Computed values

[optB88-vdW//r2SCAN+rVV10] amorphous HfO2 with 6.7 OH per nm², reaction [C2H5O]* + Hf(MeCp)2Me(OMe) → Me* + [C2H5O]Hf(MeCp)2(OMe) (Hf(MeCp)2Me(OMe) = methoxo(methyl)bis(methylcyclopentadienyl)hafnium) at a full inhibitor layer of ethanol (bound by EtOH + OH* → C2H5O* + H2O; 5.9 per nm²), less one molecule per cell,, 1.19 nm² cell (remark: not checked against measurements; from a constrained structure, not a true saddle; one patch of a glass that a learned potential made): transition-state energy (relative to the separated reactants) = 1.68 eV, activation barrier (from the adsorbed state) = 2.92 eV